DFT results

Task: estimate the r²SCAN + Landauer transport result for substitutional Cl on Al sites at the Σ3 (111)[11̄0] STGB in CsCl-structured RuAl (1.62 solute atoms per nm²) (remark: this method missed its lab check on pure metals' clean boundaries; may not be converged).
Answer: excess specific resistance relative to the clean boundary 0.040 fΩ m², RA 1.55 fΩ m², mean electron reflectance 68.2 % and conductance per area from the Landauer formula 0.4413 ×10¹⁵ S/m²